Simulation summary

Task: estimate the r2SCAN+rVV10 result for Cu3VSe4 (P-43m).
Answer: ε(0) 8